First-principles data

Task: estimate the DFT-HSE06 result for the Zr_Li defect in LiNbO3-type lithium tantalate (remark: less sure for a partly filled d or f shell; the host's gap is unsure).
Answer: transition level below conduction band (+3/+1) 0.50 eV

Q: What does HSE06 (relaxed in HSE06) give for amorphous indium silicon oxide (In:Si = 14:1 in atomic ratio) with interstitial hydrogen (realization no. 3 of the 152-atom cell) (remark: a learned potential made the glass; not checked against measurements; the RPA puts such levels lower in energy)?
A: The transition level below conduction band (+1/-1, between each charge's most stable site, counting only the hydride at -1) is -1.06 eV.